DFT results

CaCu6Ge2 (P4/mmm), (001) surface | r²SCAN | work function: 2.6 eV
Lu5Ge3 (11-22) surface (P6_3/mcm) | r²SCAN | work function: 3.5 eV
AuNpN (103) surface (P4/nmm) | r²SCAN | work function: 3.9 eV
Ti6N5 (10-1) surface (C2/m) | r²SCAN | work function: 3.0 eV
Y2Ni3Si5 (010) surface (Ibam), NM calculation | r²SCAN | work function: 4.3 eV
MoN (P63/mmc), (10-11) surface | r²SCAN | work function: 4.5 eV [observed: MoN (phase not stated): work function = 5.33 eV (capacitor top electrode material)]
Zr3GaN (011) surface (Cmcm) | r²SCAN | work function: 3.6 eV
TiCuSiAs (112) surface (P4/nmm) | r²SCAN | work function: 4.6 eV
YCoSi2 (111) surface (Cmcm), NM calculation | r²SCAN | work function: 4.2 eV
TiNb2C2 (R-3m), (01-15) surface | r²SCAN | work function: 4.3 eV
Pt2Mo-type VNi2 (Immm), (013) surface, no spin | r²SCAN | work function: 4.8 eV
FeNi4Zn3 (110) surface (P4/mmm) | r²SCAN | work function: 4.6 eV
Er2MgSi2 (P4/mbm), (100) surface | r²SCAN | work function: 3.9 eV
Y5Pb3 (11-22) surface (P6_3/mcm) | r²SCAN | work function: 3.5 eV
BaCu2Ge (Pmmn), (100) surface | r²SCAN | work function: 2.9 eV
Fe2Co3 (001) surface (I4/mmm) | r²SCAN | work function: 4.0 eV
YFe2Si2 (103) surface (I4/mmm) | r²SCAN | work function: 3.9 eV
ZnSc3N2 (P63/mmc), (10-10) surface | r²SCAN | work function: 3.0 eV
YAl2Si2 (P-3m1), (10-13) surface | r²SCAN | work function: 4.2 eV
Ti3V2Ge3 (10-11) surface (P6_3/mcm) | r²SCAN | work function: 3.8 eV
Lu5Ga3 (10-11) surface (P6_3/mcm) | r²SCAN | work function: 3.2 eV
Y2Mo3Si4 (P21/c), (110) surface | r²SCAN | work function: 2.8 eV
Cu5Ag4 (001) surface (I4/mmm) | r²SCAN | work function: 4.2 eV
Mn4FeGe3 (2-1-12) surface (P-31m) | r²SCAN | work function: 4.3 eV